{"compound": "clean (001)-oriented monoclinic HfO2 surface", "system": "surface Hf atom (bonded to 5 O, and to 2 O of the adsorbate; 0.8 Å below the adsorbate-free surface's top heavy atom) beside reacted Si(OEt)4 (split into C6H15O3Si (on Hf and O) and C2H5O (on Hf)), coverage 0.95 per nm²", "method": "r²SCAN ΔSCF on r²SCAN+rVV10 geometries", "remark": "its lab check passed, but had no case like this; the surface is metastable, as it has a lower form; other products may be lower; less sure for a transition metal in a compound", "Hf 4f7/2 BE shift from the substrate signal [eV]": 0.20, "initial-state component of the Hf 4f7/2 binding energy shift with respect to the substrate line [eV]": 0.10, "Hf 4f7/2 core-level shift from the substrate line (final-state part only) [eV]": 0.10}